DFT results

Calculations on decohesion at a (0001) layer of zirconium atoms substituting for ruthenium in elemental ruthenium (P63/mmc) (3.95 Zr atoms/nm² (1 per 4 primitive surface cells), charge-neutral supercell, cleaved between atomic layers 2.13 Å apart) with r²SCAN (remark: not checked against measurements) yield a change in the rigid work of separation per Zr atom (from the pure crystal's) of -0.70 eV, a peak traction (in rigid separation) of 35.4 GPa and a relative change in the peak traction (from the pure crystal's) of -10.6 %.